At the PBEsol level, the Ga1 Ni1 Pt1 Sc1 (11-20) surface in P-6m2, hexagonal (6.2 Å film) shows a vacuum work function of 4.26 eV. According to SevenNet-l3i5 (machine-learned potential), a Zn atom occupying an Au lattice site (site 2 of 2) in As1 Au1 Sr1 in P-6m2, hexagonal (1 in 12) has a ΔE_sub of 0.15 eV. At the r2SCAN+rVV10 level, Pd substituting for Ge in GeSe2 in I-42d (1 in 16) (remark: doubtful: it includes the strain energy of another functional's geometry) shows a ΔE_sub of 2.09 eV. According to r2SCAN, Al18 Ni3 Ta1 Ti2 in C2, monoclinic has a formation energy per atom of -0.30 eV/atom.